Q: What does r²SCAN give for V2S5 (vanadium pentasulfide) (P21/m) (remark: doubtful: it includes the strain energy of another functional's geometry)?
A: The formation enthalpy is -0.67 eV per atom.

Task: estimate the MACE-MPA-0 (machine-learned potential) result for ordered Hf0.5Zr0.5PtGa2 (Amm2).
Answer: formation enthalpy -0.74 eV per atom

Task: estimate the PBEsol result for CuInSnTe3Se (P1).
Answer: formation enthalpy -0.21 eV per atom

Task: estimate the LDA result for ZnAl2Se4 (I-4).
Answer: formation enthalpy -0.81 eV per atom

Task: estimate the PBEsol result for In2Ga4P3Sb3 (P3m1).
Answer: formation enthalpy -0.13 eV per atom

Task: estimate the LDA result for Mg5Se2Te3 (R3m).
Answer: formation enthalpy -0.98 eV per atom

Task: estimate the r²SCAN result for V3P (Pm-3n).
Answer: formation enthalpy -0.72 eV per atom

Q: What does HSE06 give for Y2GaAl (P4/mmm)?
A: The formation enthalpy is -0.57 eV per atom.

Task: estimate the r²SCAN result for AgRhS2 (R3m).
Answer: formation enthalpy -0.43 eV per atom

Task: estimate the rMS-RPBEl result for BiInF4 (C2/c) (remark: doubtful: it includes the strain energy of another functional's geometry).
Answer: formation enthalpy -1.91 eV per atom

Task: estimate the r2SCAN+SOC result for TiNbMoAl (P4mm).
Answer: formation enthalpy -0.32 eV per atom

Task: estimate the BEEF-vdW result for Mg3Zn3S4Se2 (P4mm).
Answer: formation enthalpy -0.93 eV per atom